DFT results

vacancy-compensated Sr-doped Hf0.5Zr0.5O2 in the antipolar Pbca structure, 3.12% Sr on cation sites, 1.56% V_O on O sites, epitaxial constraint: polar phase (111), biaxial strain +1%, orientation of lowest energy for this phase, 1 SQS, Zr16Hf15SrO63 / PBEsol (remark: not checked against measurements) / total energy difference with respect to the Pca2_1 ferroelectric film: -8.4 meV per formula unit
monoclinic HfO2, space group P21/c, doped with yttrium (6.25% of cation sites) and containing 1.56% compensating oxygen vacancies, epitaxial constraint: polar phase (001), biaxial strain +3%, orientation of lowest energy for this phase, 1 SQS, Hf30Y2O63 / LDA (remark: not checked against measurements) / total energy difference with respect to the Pca2_1 ferroelectric film: -106.1 meV per formula unit
ZrO2 in the tetragonal P42/nmc structure with Be replacing 3.12% of the cations, charge-balanced by vacancies on 1.56% of the O sites, epitaxial constraint: polar phase (001), biaxial strain -2%, orientation of lowest energy for this phase, 1 SQS, Zr31BeO63 / PBEsol (remark: the same calculation in r2SCAN+rVV10 missed its lab check) / total energy difference with respect to the Pca2_1 ferroelectric film: -24.2 meV per formula unit
vacancy-compensated Lu-doped HfO2 in the antipolar Pbca structure, 6.25% Lu on cation sites, 1.56% V_O on O sites, epitaxial constraint: polar phase (111), biaxial strain -2%, orientation of lowest energy for this phase, 1 SQS, Hf30Lu2O63 / r²SCAN+rVV10 (remark: not checked against measurements) / total energy difference with respect to the Pca2_1 ferroelectric film: -17.3 meV per formula unit